Simulation summary

| crystal | symmetry | theory | result |
|---|---|---|---|
| SnIrS | P21/c | DFT (r2SCAN) | mean Sn Bader volume 18.3 Å3; mean Ir Bader volume 19.7 Å3; mean S Bader volume 19.1 Å3 |
| Li4HfVO6 | C2 | r2SCAN+U shifted to the HSE06 gap | refractive index at 36° from [001] at a wavelength of 589 nm 1.93; index of refraction along b at a wavelength of 589 nm 2.01; index of refraction at 589 nm along a principal axis tilted 17° from a 2.11 |
| HfNiP | P63/mmc | DFT (r2SCAN) | Hf 5d PDOS at EF (states/eV/Hf atom) 0.80; Ni 3d PDOS at EF (states/eV/Ni atom) 0.49; P 3p PDOS at EF (states/eV/P atom) 0.091 |
| La2RhGa10 | I4/mmm | DFT (r2SCAN) | density of states at the Fermi level 0.29 per eV per atom |
| Cs3As2Br9 | P-3m1 | hybrid DFT (HSE06) | calculated bandgap energy 2.5 eV |
| ScWReO8 | P3m1 | r2SCAN+rVV10 shifted to the HSE06 gap | n⊥c (λ = 589 nm) 1.97; c-axis refractive index at 589 nm 2.00 |
| Ca3Zn4Si2 | C2/m | DFT (r2SCAN) | electron occupation of the 3d subshell per zinc atom 10; barycentre of the filled part of the Zn 3d band referenced to the Fermi energy -7.53 eV; electron occupation of the 3p subshell per silicon atom 4.3; barycentre of the filled part of the Si 3p band referenced to the Fermi energy -2.27 eV |
| NbBi2 | C2/m | r2SCAN+rVV10 | imaginary dielectric function ε2 (interband only) at 3 eV 27; imaginary dielectric function ε2 (interband only) at 5 eV 11 |
| Li6WP4 | P63mc | r2SCAN shifted to the HSE06 gap | n⊥c (λ = 589 nm) 4.04; c-axis refractive index at 589 nm 5.52 |
| Na2NdDyS4 | P2/m | DFT (r2SCAN) | cell volume per atom 24 Å³/atom |
| CaNi4As2 | R-3m | DFT (r2SCAN) | CIELAB lightness L* 76; CIELAB a* 5; CIELAB b* 5; CIE 1976 a,b chroma 7 |
| Rb2GaSb2 | Pnma | r2SCAN+rVV10 | energy separation between the two highest valence bands 0.00 eV |